DFT results

compound & space group & system & method & remark & result \\
\hline
Si0.5Ge0.5(100), with OH on each dimer's Si and H on its Ge, on alternate sides of the row & - & etch step (*Ge)(*GeH)(*Si)Si(OH) + HBr(g) → (*GeH)(*Si)SiBr(OH) + *GeH (HBr breaking the Si-Ge back bond), at the Si that starts bonded to O at 1.66, Si at 2.36, Ge at 2.39 and Ge at 2.47 Å, whose 2.39 Å bond breaks, 1.22 nm² cell & RPBE//r2SCAN+rVV10 & not checked against measurements; one random arrangement of the alloy & adsorption energy E_ads before reaction (negative = exothermic) -0.11 eV; ΔEr for the best of the sites examined (separated reactants to product) 0.21 eV \\
scission of surface-bound C2H4 to 2 surface CH2 on the silicon-terminated (112) facet of tetragonal MoSi2 & - & - & RPBE//rev-vdW-DF2 & - & activation barrier relative to the adsorbed reactant 1.66 eV; saddle-point energy with respect to the gaseous reactant 0.95 eV \\
amorphous InZnO_x (In/Zn = 1/1) & - & Zn atom (with a share of the trapped electrons; neighbours O at 2.00, 2.01 and 2.04 Å; nearest metal Zn at 2.59 Å; 1.8 Å from the defect) at an O vacancy (charge 0; the missing O was bonded to 1 In and 3 Zn; nearest metals Zn at 1.4 Å, Zn at 1.8 Å, Zn at 1.9 Å, In at 2.3 Å and Zn at 3.0 Å) & HSE06 ΔSCF on r2SCAN geometries & not checked against measurements; a learned potential made the glass & Zn 2p binding energy relative to the average for zinc in the defect-free film 0.13 eV \\
gaseous Rh(MeCp)2 & - & name: bis(methylcyclopentadienyl)rhodium & B2GP-PLYP-D3(BJ)//ωB97X-D3(BJ) & not checked against measurements & vertical ionization energy 4.48 eV; IP_ad 4.28 eV \\
dissociation of adsorbed CHNH2 into CNH2* and H* on Si-terminated CoSi2(111) & - & - & rev-vdW-DF2 & - & r(C···H) of the scissile bond in the transition structure 1.44 Å; ν‡ (magnitude of the imaginary frequency, fixed slab) 667 cm⁻¹; net adsorbate charge at the transition state from Bader analysis -0.62 e; ZPE(TS) − ZPE(reactant state) -0.15 eV \\
4H-silicon carbide & - & O replacing C next to As replacing Si, 4H polytype, charge +2, spin 1/2, on the hexagonal site of C and the quasi-cubic site of Si, about Cs symmetry, nucleus: As with 3 C at 1.90 Å, part of the defect and with the most spin & DFT-HSE06 & - & ⁷⁵As NQCC 5.01 MHz; quadrupole asymmetry parameter 0.74; net spin within the atom's Voronoi cell 0.465 electrons; PAW-sphere s spin population of the atom 0.048 electrons; net p-electron spin within the atom's projector augmented-wave sphere 0.279 electrons; d-orbital spin population in the atom's PAW sphere 0.001 electrons \\
bare amorphous InGaZnO4 substrate & - & intact adsorbed trisilylamine, coverage 0.86 per nm² & r2SCAN on r2SCAN+rVV10 geometries & one small patch, and a learned potential made the glass; at best metastable, as a reacted form is lower & change in the vacuum energy level from the adsorbate-free to the adsorbate-covered surface -0.47 eV \\
beta-Si3N4 (0001) surface, 6.0 NH2/nm² + 6.0 NH/nm² & - & reaction N-H* + HfCp(NMe2)3 → N-Hf(C5H5)(NMe2)2* + HNMe2 (first ligand exchange), 1.50 nm² cell & rev-vdW-DF2//r2SCAN+rVV10 & not checked against measurements; includes a rearrangement after desorption & desorption energy of the gaseous product -0.56 eV \\
otherwise H-terminated Al0.25Ga0.75N(0001) & - & reaction NH3(g) + CH3* → NH2* + CH4(g) (exchange with a surface group; the molecule's H atom bonds to the surface group's C atom, and the rest of the molecule stays on the surface) at a surface Ga atom, H on three top atoms in four, a neighbouring Ga bears H, 1.04 nm² cell & RPBE//r2SCAN+rVV10 & not checked against measurements; one random arrangement of the alloy & E_ads before reaction (negative = bound) -1.25 eV; energy of reaction between isolated reactants and isolated products -0.64 eV; E(adsorbed products) − E(separated reactants), before desorption -0.02 eV \\
wurtzite AlN doped with In (16.7% of all cation sites), with the dopants restricted to alternating c-planes & - & stress-free, Al40In8N48 cell, uniform polarization reversal through the layered hexagonal structure & DFT-PBEsol & not checked against measurements & polarization switching barrier 299.0 meV per formula unit; energy of the polarization-reversed state with respect to the starting state, for a fixed dopant arrangement 0.1 meV per formula unit; switched charge density along c divided by two (Ps) 130.9 μC/cm² \\
the product complex of the gas-phase ligand exchange TiBr4 + Al(N(CH3)2)3 → Ti(N(CH3)2)Br3 + Al(N(CH3)2)2Br & - & singlet & PW6B95-D3(BJ)//ωB97X-D3(BJ) & not checked against measurements & enthalpy relative to the separated reactants at 298 K -181.5 kJ mol⁻¹ \\
O vacancy in an m-HfO2(010) stack contacted on both sides by Mo(110) electrodes & - & 2.2 Å from the electrode's outer plane at interface 2, at a site bonded to 2 Hf + 1 Mo, 9.4×10¹³ per cm² & LAK & one site in one model & defect-induced gain in Bader electrons of the electrode 0.79 \\
model 2 of the SiO2/Si(110) interface & - & Si atom (bonded to 4 Si at 2.35 to 2.44 Å; 1.0 Å into the Si from the interface) in a stack & r2SCAN ΔSCF on HSE06 geometries & atoms' shifts narrowly missed their lab check; one small model of the interface; the frozen core made Si's shifts 12% too large in test molecules & Si 2p core-electron binding energy shift (ΔCEBE), with the average inside the silicon set to zero 0.13 eV \\
isolated neutral Kr–Sb diatomic system & - & lowest electronic state found, relative to the separate atoms & scalar-relativistic ωB97M-V & not checked against measurements & potential energy of interaction with the atoms 3.5 Å apart 0.078 eV; potential energy of interaction with the atoms 3.75 Å apart 0.021 eV \\
reaction 7/3 IrAl(s) + IrCl(CO)3(g) → Al2O3(s) + 10/3 Ir(s) + 3 C(s) + 1/6 [AlCl3]2(g) & - & - & r2SCAN+rVV10//rev-vdW-DF2 & this method missed its lab check, putting depositions too far uphill & ZPE-uncorrected reaction energy (electronic energies only) -9.63 eV; Gibbs reaction energy at 200 °C, all gases at 1 bar each -8.17 eV; Gibbs reaction energy at 300 °C, all gases at 1 bar each -7.88 eV; Gibbs reaction energy at 400 °C, all gases at 1 bar each -7.59 eV \\
O vacancy near the amorphous Al2O3/β-Ga2O3(-201) interface & - & 3.1 Å into the amorphous Al2O3 from interface 1, total charge +1, reaction: H in the O vacancy → the vacancy + H on a nearby anion & DFT-r2SCAN & one path at one site in one model; not checked against measurements & reverse activation energy 0.17 eV \\
bare Mo(110) surface & - & ordered monolayer of the thiol C18H38S (R-SH → RS* + ½ H2, R = octadecyl) & r2SCAN+rVV10 on rev-vdW-DF2 geometries & not checked against measurements; a small difference, which magnifies errors & reaction energy ΔEr per molecule inserted into the monolayer (from 3.58 to 4.09 molecules/nm², negative if downhill) -3.9 eV; reaction energy ΔEr per molecule inserted into the monolayer (from 4.09 to 4.77 molecules/nm², negative if downhill) -3.9 eV \\
gas-phase dissociative electron attachment e⁻ + Mo(iPr)F5 → Mo(iPr)F4⁻ + F & - & - & r2SCAN-D4//ωB97X-D3(BJ) & not checked against measurements & thermodynamic threshold energy at 0 K 1.38 eV \\
θ-Al2O3 & C2/m & vacancy of Al, charge -1, spin 1, on the Al site with 4 O at a mean 1.77 Å, about C2h symmetry, nucleus: Al with 4 O at 1.74 to 1.81 Å, 3.36 Å from the atom with the most spin, mean of 4 alike & DFT-HSE06 & the isotropic part lacks core polarization & isotropic component of the aluminum-27 hyperfine interaction -0.28 MHz; axial part b of the aluminum-27 hyperfine interaction (A∥ = A_iso + 2b) 0.21 MHz \\
dissociative electron ionisation of an isolated PH2 molecule into PH⁺, atomic hydrogen and 2 outgoing electrons & - & - & B2GP-PLYP-D3(BJ)//ωB97X-D3(BJ) & not checked against measurements & thermodynamic threshold energy at 0 K 13.25 eV \\
gaseous TaF5(AsH3)⁺ & - & doublet, in loosely held pieces, cation of: (arsine)pentafluorotantalum & ωB97X-D3(BJ) & - & shortest tantalum–fluorine distance 1.837 Å; Ta–As interatomic distance 4.373 Å \\
gas-phase reaction Ir(EtCp)(CO)2 + NH3 → Ir(NH2)(CO)2 + EtCpH & - & - & transition-state theory on PBE0-D3(BJ) & not checked against measurements; the saddle lies below the separated products; the barrier from the reactants' complex may be much higher & log10 of the pseudo-first-order rate constant in s⁻¹ at 100 Pa of co-reactant and 200 °C -10.1; log10 of the pseudo-first-order rate constant in s⁻¹ at 100 Pa of co-reactant and 300 °C -8.0; log10 of the pseudo-first-order rate constant in s⁻¹ at 100 Pa of co-reactant and 400 °C -6.5 \\
tetragonal (P42/nmc) HfO2 with Pb on 9.38% of the cation sites and compensating vacancies on 4.69% of the O sites & - & stress-free, one quasi-random Hf29Pb3O61 cell & DFT-PBEsol & not checked against measurements; the tetragonal cell is distorted, and is tetragonal only on average & min(apc, bpc, cpc) 5.097 Å; pseudocubic lattice parameter bpc, with apc ≤ bpc ≤ cpc 5.104 Å; longest pseudocubic lattice parameter 5.160 Å \\
precursor complex for gas-phase formation of Mo(OHCH2O)(OH)I2 by addition of MoO2I2 and CH3OH & - & singlet & ωB97X-D3(BJ) & - & entropy with respect to the infinitely separated reactants (298 K, 1 bar) -155.3 J/(mol K); length of the extra molybdenum-oxygen bond connecting the two reaction partners 2.30 Å; Mayer bond order (MBO) of the additional Mo–O bond linking the reactants 0.29; Hirshfeld charge of the first reactant fragment -0.20 e \\
β-ZrF4(100) slab & - & reaction Zr(OiPr)* + F* + iPrOH(g) → Zr(OiPr)2* + HF(g) at a top Zr atom (originally bonded to 6 F), 1.54 nm² cell & RPBE//r2SCAN+rVV10 & not checked against measurements; a state may be metastable & reaction energy of the ligand uptake step 1.00 eV \\
bare W(110) & - & reaction HfCpCl3 → C5H4Cl3Hf* + H* (by C-H scission; HfCpCl3 = trichloro(cyclopentadienyl)hafnium) at a full inhibitor layer of acetic acid (bound by AcOH → C2H3O2* + ½ H2; 7.4 per nm²), 1.48 nm² cell, gas at 10 Pa & transition-state theory on rev-vdW-DF2//r2SCAN+rVV10 & not checked against measurements; from a constrained structure, not a true saddle; the final products' energy is unknown; the inhibitors move aside, over an unknown barrier; with estimated vibrations & log10 of the net rate per site in s⁻¹ at 150 °C, ignoring competing reactions -62.1; log10 of the net rate per site in s⁻¹ at 250 °C, ignoring competing reactions -50.6; log10 of the net rate per site in s⁻¹ at 350 °C, ignoring competing reactions -42.7 \\
Si(111) terminated with one H per outermost Si atom & - & etch step (*Si)SiH2F → *SiF + SiH2(g) (SiH2 leaving), 1.15 nm² cell & ωB97M-V//r2SCAN+rVV10 & r2SCAN+rVV10 missed its lab check on desorption; a structure isn't fully relaxed & reaction energy to the separated products 2.81 eV \\
amorphous HfO2 with 6.7 OH/nm² & - & full inhibitor layer of benzaldehyde (bound by benzaldehyde → benzaldehyde*), 1.19 nm² cell, 0.8 molecules per nm² & r2SCAN+rVV10 & one more molecule would fit; one patch of a glass that a learned potential made; this layer may not form & mean oxygen-hafnium bond length to the surface 2.36 Å; mean Q_Bader of a molecule's largest adsorbed fragment 0.02 e; Δμ per cell vs. the uninhibited surface (positive for positive end outward) 0.33 e Å \\
CNH_ad → CN_ad + H_ad on TiSi2(021) (C49 phase, Si termination, axes b > c > a) & - & - & rev-vdW-DF2 & not checked against measurements & reaction energy relative to isolated adsorbed species, without coadsorbate interactions -0.05 eV \\
isolated neutral Li–Zr diatomic system & - & lowest electronic state found & scalar-relativistic r2SCAN & - & HOMO energy at 1.4 Å -3.91 eV; HOMO energy at 1.5 Å -3.83 eV; HOMO energy at 1.6 Å -3.68 eV; HOMO energy at 1.8 Å -2.86 eV; HOMO energy at 2 Å -2.82 eV; HOMO energy at 2.2 Å -3.38 eV \\
AlMe2Cl adsorbed on α-cristobalite SiO2(101) with 4.9 NH2 per nm² & - & coverage 0.61 per nm², intact & HSE06-D3//r2SCAN+rVV10 & not checked against measurements; counts from the monomer, though the vapour can be largely dimers; the surface is metastable, as it has a lower form & adsorption energy E_ads (negative = exothermic) -1.86 eV \\
CNH2(ads) on NiAl(110) with Al/Ni termination & - & - & RPBE//rev-vdW-DF2 & the same calculation in rev-vdW-DF2 missed its lab check & ΔE_form with CH4, NH3 and H2 gases as the energy reference 2.50 eV \\